First-principles data

Sn₂PtEuSi (space group I4mm)
functional: HSE06
compression modulus: 81 GPa

Ti₂VSe₆ (space group R3̄)
functional: rVV10
compression modulus: 41 GPa

FeHf₅S₆ (space group P3̄1m)
functional: PBEsol
remark: not the ground state
compression modulus: 151 GPa

Cd₃ZnSSeTe₂ (space group Cm)
functional: PBEsol
compression modulus: 50 GPa

BaCuGaSi2 (space group I-4m2)
functional: PBEsol
compression modulus: 77 GPa

ZnMg₄Se₅ (space group R3̄m)
functional: PBEsol
compression modulus: 68 GPa

LiYAuGa (space group F-43m)
functional: PBEsol
compression modulus: 88 GPa

hexagonal close-packed Ir
functional: PBEsol
compression modulus: 388 GPa
experiment: Ir (phase not stated): bulk modulus 355 GPa (298 K, isothermal)

Ga2BiPO8 (space group Cmmm)
functional: PBEsol
compression modulus: 190 GPa

Pb₃CGe₂ (space group I4̄m2)
functional: MACE-MPA-0 (machine-learned potential)
compression modulus: 46 GPa

Cu2Ga2TeSe3 (space group C2)
functional: PBEsol
compression modulus: 66 GPa

Al2Si2AsP (space group Cm)
functional: PET-OMAD-S (machine-learned potential)
compression modulus: 78 GPa

Pd₃CuSc₄ (space group P4/mmm)
functional: PBEsol
compression modulus: 117 GPa

TaScO₄ (space group I4̄m2)
functional: PBEsol
compression modulus: 177 GPa

HfTi2PtAu2Al3 (space group Amm2)
functional: SevenNet-0 (machine-learned potential)
compression modulus: 139 GPa

PdNb (space group Pmma)
functional: PBEsol
compression modulus: 213 GPa